DFT results

crystal; symmetry; system; experimental value; theory; calculated absorber band gap in the cell [eV]
AgMgGaSe3; Cm; -; -; HSE06, with r2SCAN's spin-orbit correction; 1.30
Si2BP; #9; light: lamp, lifetime: 1, gap: HSE06, bands: semilocal; -; HSE06, without spin-orbit coupling; 0.79
ordered AgTe0.5S1.5; #9; -; -; HSE06, with r2SCAN's spin-orbit correction; 1.93
antifluorite magnesium germanide; -; light: 638, lifetime: 1, gap: G0W0, bands: semilocal; band gap = 0.55 eV (cubic); G₀W₀@r2SCAN, with r2SCAN's spin-orbit correction; 0.69